Computed values

DFT-LDA run on AlSc2Y3N6 in P3m1, trigonal, 7% unlike-species pairs, P3m1 ordering (remark: doubtful: it includes the strain energy of another functional's geometry) finished: ΔE relative to the P3m1 ordered structure (29% unlike pairs) = 13.81 meV/atom